DFT results

Q: What does PET-MAD-S 1.6 (machine-learned potential) give for monoclinic Y5ScN6 (C2/m)?
A: The G_Hill is 122.4 GPa, the E_VRH is 288.8 GPa, the Voigt-Reuss-Hill Poisson ratio ν_VRH is 0.180, the speed of sound (longitudinal, polycrystalline) is 7.493 km s⁻¹, the vt (polycrystal) is 4.682 km s⁻¹ and the Debye temperature from elastic constants is 633.9 K.

Task: estimate the GGA-PBEsol result for Ga4As2BiP (I-4).
Answer: G_Hill 37.50 GPa, E_VRH 93.82 GPa, highest Γ-point phonon frequency of the simulation cell 324.6 cm^-1, mixing enthalpy with respect to I-42d Ga2AsBi and I-42d Ga2AsP 34.50 meV per atom, Voigt-Reuss-Hill Poisson ratio ν_VRH 0.251 and speed of sound (longitudinal, polycrystalline) 4.410 km s⁻¹

Q: What does GGA-PBEsol give for monoclinic In3P2Sb (Cm)?
A: The G_Hill is 26.59 GPa, the E_VRH is 68.85 GPa, the Voigt-Reuss-Hill Poisson ratio ν_VRH is 0.295, the theoretical Vickers hardness (Hv, empirical model) is 4.015 GPa, the speed of sound (longitudinal, polycrystalline) is 4.202 km s⁻¹ and the vt (polycrystal) is 2.267 km s⁻¹.

Task: estimate the PET-OMat-S+D3(BJ) (machine-learned potential) result for BaSe3 (Cmcm).
Answer: G_Hill 7.52 GPa, E_VRH 20.20 GPa, Voigt-Reuss-Hill Poisson ratio ν_VRH 0.343, speed of sound (longitudinal, polycrystalline) 2.588 km s⁻¹, vt (polycrystal) 1.264 km s⁻¹ and Debye temperature from elastic constants 131.8 K

Task: estimate the GGA-PBEsol result for hexagonal BeCuP (P6_3mc).
Answer: G_Hill 44.00 GPa, E_VRH 113.1 GPa, elastic modulus C11 206.5 GPa, elastic modulus C12 49.39 GPa, elastic modulus C13 39.19 GPa and elastic modulus C33 138.0 GPa

Q: What does GGA-PBEsol give for monoclinic NaInSTe (Cc)?
A: The G_Hill is 6.41 GPa, the E_VRH is 17.56 GPa, the Voigt-Reuss-Hill Poisson ratio ν_VRH is 0.371, the speed of sound (longitudinal, polycrystalline) is 2.804 km s⁻¹ and the vt (polycrystal) is 1.272 km s⁻¹.

Q: What does PET-OMat-S (machine-learned potential) give for trigonal Be2Cd4SeTe5 (P3m1)?
A: The G_Hill is 15.31 GPa, the E_VRH is 40.74 GPa, the elastic modulus C11 is 58.76 GPa, the elastic modulus C12 is 26.01 GPa, the elastic modulus C13 is 28.03 GPa and the elastic modulus C33 is 82.81 GPa.

Task: estimate the MACE-MPA-0 (machine-learned potential) result for trigonal W2Si3C5 (P3m1).
Answer: G_Hill 102.5 GPa, E_VRH 260.1 GPa, elastic modulus C11 328.6 GPa, elastic modulus C12 91.81 GPa, elastic modulus C13 120.3 GPa and elastic modulus C33 375.8 GPa

Task: estimate the PET-OMAD-S (machine-learned potential) result for NaRbTe (F-43m).
Answer: G_Hill 2.41 GPa, E_VRH 6.85 GPa, elastic modulus C11 25.06 GPa, elastic modulus C12 9.82 GPa, elastic modulus C44 0.82 GPa and Voigt-Reuss-Hill Poisson ratio ν_VRH 0.423

Task: estimate the MACE-MPA-0 (machine-learned potential) result for tetragonal MnPtNi2N (P4/mmm).
Answer: G_Hill 85.50 GPa, E_VRH 224.6 GPa, elastic modulus C11 324.3 GPa, elastic modulus C12 176.4 GPa, elastic modulus C13 127.4 GPa and elastic modulus C33 303.8 GPa

Q: What does PET-OMat-S (machine-learned potential) give for monoclinic Fe2GaC (C2/m) (remark: not the ground state)?
A: The G_Hill is 57.39 GPa, the E_VRH is 153.4 GPa, the Voigt-Reuss-Hill Poisson ratio ν_VRH is 0.337, the speed of sound (longitudinal, polycrystalline) is 5.583 km s⁻¹, the vt (polycrystal) is 2.771 km s⁻¹ and the Debye temperature from elastic constants is 419.6 K.

Task: estimate the rVV10 result for trigonal ZrPt2S5Se (P3m1).
Answer: G_Hill 29.74 GPa, E_VRH 73.70 GPa, elastic modulus C11 156.5 GPa, elastic modulus C12 42.95 GPa, elastic modulus C13 20.95 GPa and elastic modulus C33 39.60 GPa

Q: What does GGA-PBEsol give for orthorhombic Na2AgCl3 (Immm)?
A: The G_Hill is 12.79 GPa, the E_VRH is 34.01 GPa, the Voigt-Reuss-Hill Poisson ratio ν_VRH is 0.330, the speed of sound (longitudinal, polycrystalline) is 3.856 km s⁻¹ and the vt (polycrystal) is 1.945 km s⁻¹.

Q: What does MACE-MPA-0 (machine-learned potential) give for orthorhombic Sr3ZnCuO5 (Imm2)?
A: The G_Hill is 53.69 GPa, the E_VRH is 136.4 GPa, the highest Γ-point phonon frequency of the simulation cell is 516.5 cm^-1, the Voigt-Reuss-Hill Poisson ratio ν_VRH is 0.270, the speed of sound (longitudinal, polycrystalline) is 5.643 km s⁻¹ and the vt (polycrystal) is 3.167 km s⁻¹.

Q: What does GFN1-xTB (tight binding) give for tetragonal In3BP4 (P-4m2)?
A: The G_Hill is 25.96 GPa, the E_VRH is 70.40 GPa, the elastic modulus C11 is 112.5 GPa, the elastic modulus C12 is 53.66 GPa, the elastic modulus C13 is 69.72 GPa and the elastic modulus C33 is 129.6 GPa.

Task: estimate the GGA-PBEsol result for tetragonal Mg2Cd3Te5 (I-4m2).
Answer: G_Hill 12.98 GPa, E_VRH 35.09 GPa, elastic modulus C11 61.06 GPa, elastic modulus C12 23.97 GPa and elastic modulus C13 33.89 GPa

Task: estimate the DFT-LDA result for monoclinic SnSi5 (P2/m).
Answer: G_Hill 49.18 GPa, E_VRH 123.5 GPa, Voigt-Reuss-Hill Poisson ratio ν_VRH 0.255, theoretical Vickers hardness (Hv, empirical model) 7.426 GPa, speed of sound (longitudinal, polycrystalline) 6.715 km s⁻¹ and vt (polycrystal) 3.849 km s⁻¹

Q: What does N12 give for tetragonal K2CaMgAs2 (P-4m2)?
A: The G_Hill is 15.91 GPa, the E_VRH is 39.34 GPa, the elastic modulus C11 is 54.76 GPa, the elastic modulus C12 is 10.82 GPa and the elastic modulus C13 is 14.70 GPa.

Q: What does SevenNet-0 (machine-learned potential) give for hexagonal Mg3AgGa2Al3 (P-62m)?
A: The G_Hill is 11.57 GPa, the E_VRH is 32.64 GPa, the elastic modulus C11 is 79.53 GPa, the elastic modulus C12 is 50.59 GPa, the elastic modulus C13 is 53.37 GPa and the elastic modulus C33 is 72.76 GPa.

Task: estimate the SevenNet-0 (machine-learned potential) result for rhombohedral WTa2VC3 (R3m).
Answer: G_Hill 71.94 GPa, E_VRH 194.3 GPa, elastic modulus C11 320.9 GPa, elastic modulus C12 182.5 GPa, elastic modulus C13 174.1 GPa and elastic modulus C33 260.9 GPa

Q: What does GGA-PBEsol give for monoclinic Cd2SnSeS3 (Cm)?
A: The G_Hill is 13.07 GPa, the E_VRH is 33.77 GPa, the highest Γ-point phonon frequency of the simulation cell is 335.6 cm^-1, the mixing enthalpy with respect to I-42m Cd2SnSe4 and I-42m Cd2SnS4 is 0.958 meV per atom, the Voigt-Reuss-Hill Poisson ratio ν_VRH is 0.292 and the speed of sound (longitudinal, polycrystalline) is 3.094 km s⁻¹.

Q: What does MACE-MPA-0+D3(BJ) (machine-learned potential) give for trigonal Sn3GeS2Se6 (P3m1)?
A: The G_Hill is 17.06 GPa, the E_VRH is 43.17 GPa, the elastic modulus C11 is 99.63 GPa, the elastic modulus C12 is 34.45 GPa, the elastic modulus C13 is 10.79 GPa and the elastic modulus C33 is 27.54 GPa.

Q: What does PET-OMat-S (machine-learned potential) give for hexagonal Ni6Ge2Si (P-62m)?
A: The G_Hill is 38.09 GPa, the E_VRH is 104.9 GPa, the elastic modulus C11 is 269.9 GPa, the elastic modulus C12 is 129.2 GPa, the elastic modulus C13 is 166.4 GPa and the elastic modulus C33 is 145.1 GPa.

Task: estimate the PET-MAD-S 1.6 (machine-learned potential) result for monoclinic Ac2NSeI (C2/m).
Answer: G_Hill 19.70 GPa, E_VRH 50.52 GPa, Voigt-Reuss-Hill Poisson ratio ν_VRH 0.282, speed of sound (longitudinal, polycrystalline) 3.017 km s⁻¹, vt (polycrystal) 1.662 km s⁻¹ and Debye temperature from elastic constants 174.8 K

Q: What does SevenNet-0 (machine-learned potential) give for tetragonal BaTiN2 (P4/nmm)?
A: The G_Hill is 43.36 GPa, the E_VRH is 112.8 GPa, the elastic modulus C11 is 173.3 GPa, the elastic modulus C12 is 128.1 GPa, the elastic modulus C13 is 45.93 GPa and the elastic modulus C33 is 118.6 GPa.

Task: estimate the MACE-MPA-0 (machine-learned potential) result for cubic Pt4TiGa3Ge4 (P-43m).
Answer: G_Hill 24.27 GPa, E_VRH 67.50 GPa, elastic modulus C11 125.1 GPa, elastic modulus C12 91.85 GPa, elastic modulus C44 31.27 GPa and Voigt-Reuss-Hill Poisson ratio ν_VRH 0.391

Task: estimate the PET-OMAD-S (machine-learned potential) result for monoclinic MgCd3HgSeTe4 (Cm).
Answer: G_Hill 12.59 GPa, E_VRH 34.23 GPa, highest Γ-point phonon frequency of the simulation cell 252.7 cm^-1, mixing enthalpy with respect to Imm2 Cd4HgSeTe4 and Imm2 Mg4HgSeTe4 6.097 meV per atom, Voigt-Reuss-Hill Poisson ratio ν_VRH 0.359 and speed of sound (longitudinal, polycrystalline) 3.136 km s⁻¹

Q: What does PET-OMat-S (machine-learned potential) give for tetragonal Ti2NiSi2 (P4/mbm)?
A: The G_Hill is 96.94 GPa, the E_VRH is 239.9 GPa, the elastic modulus C11 is 264.0 GPa, the elastic modulus C12 is 91.28 GPa, the elastic modulus C13 is 112.1 GPa and the elastic modulus C33 is 214.9 GPa.

Task: estimate the EAM (force field) result for Ti6PdPt (Pm-3).
Answer: G_Hill 26.31 GPa, E_VRH 73.86 GPa, highest Γ-point phonon frequency of the simulation cell 410.4 cm^-1, mixing enthalpy with respect to Pm-3n Ti3Pt and Pm-3n Ti3Pd 3.447 meV per atom, Voigt-Reuss-Hill Poisson ratio ν_VRH 0.404 and speed of sound (longitudinal, polycrystalline) 4.810 km s⁻¹

Task: estimate the PET-OMat-S (machine-learned potential) result for hexagonal ScNiAl (P-62m).
Answer: G_Hill 44.44 GPa, E_VRH 116.9 GPa, elastic modulus C11 161.8 GPa, elastic modulus C12 71.19 GPa, elastic modulus C13 91.97 GPa and elastic modulus C33 121.1 GPa

Q: What does PET-OMat-S (machine-learned potential) give for tetragonal ZrRuZn2 (P4/mmm)?
A: The G_Hill is 41.12 GPa, the E_VRH is 111.9 GPa, the elastic modulus C11 is 182.3 GPa, the elastic modulus C12 is 156.9 GPa, the elastic modulus C13 is 90.50 GPa and the elastic modulus C33 is 175.4 GPa.

Task: estimate the GGA-PBEsol result for tetragonal Ba2SrNBi (P4/mmm).
Answer: G_Hill 29.58 GPa, E_VRH 71.74 GPa, elastic modulus C11 78.15 GPa, elastic modulus C12 21.56 GPa, elastic modulus C13 22.02 GPa and elastic modulus C33 87.34 GPa